compound  symmetry  system  theory  result
kappa-CoMo4Zr9  -  -  r2SCAN  ρ × λ 26.4 10⁻¹⁶ Ω m²; (ρλ)_min (best transport axis) 23.7 10⁻¹⁶ Ω m²; resistivity × electron MFP, worst axis 28.0 10⁻¹⁶ Ω m²; current spin polarization P (majority minus minority) 0.00 %
arsenopyrite-type AsOsS  -  -  HSE06, with r2SCAN's spin-orbit correction  calculated photodiode E_g 1.81 eV
cubic MgMo2O4  Fd-3m  start: r²SCAN  G0W0 from r2SCAN  r2SCAN+G0W0 band gap 2.29 eV; spin-conserving E_g^dir (G0W0/r²SCAN) 2.29 eV; CBM spin splitting (G0W0, r²SCAN starting point) 0.00 eV; VBM spin splitting from G0W0 with an r2SCAN starting point 0.00 eV
RaNb2O6  C2221  -  HSE06  calculated E_g (direct) 4.47 eV; calculated band gap with SOC 4.41 eV
YZr2Ru3  P-3m1  -  r2SCAN  calculated energy band gap 0.00 eV
tetragonal Ni5Pd4  I4/mmm  -  phonons alone in PBEsol, with the spins held in order, at 300 K  mean free path of conduction electrons at 300 K limited by lattice vibrations alone 65.5 nm; phonon-limited electrical resistivity at 300 K 2.52 uOhm cm
monoclinic C3Hf2Ti2  C2/m  -  r2SCAN  compression modulus 195 GPa
orthorhombic CaO7Sb3  Pnma  -  G0W0 from r2SCAN  G0W0/r2SCAN relative band narrowing at E_F -9 %; r2SCAN+G0W0 occupied QP bandwidth 6.97 eV; G0W0 quasiparticle weight at the Fermi level (r2SCAN starting point) 0.528
orthorhombic Ga3Y4Zn  Imm2  gap: HSE06, wavelength: 365, period: 100, width: 30, height: 150  Meep, on r2SCAN  wire-grid PER at 365 nm 16.9 dB; wire-grid polarizer transmittance at 365 nm 67 %
Pd2Au7  C2/m  -  r2SCAN  shear modulus 30 GPa; Young's modulus E 86 GPa
LaGeBO5  P31  -  r2SCAN  LTC in the direction of easiest heat flow at 300 K from the phonon Boltzmann equation at the r2SCAN level 4.84 W/(m·K)
ScTiO  P-3m1  (10-13) surface  r2SCAN  specific surface energy 1.51 J m-2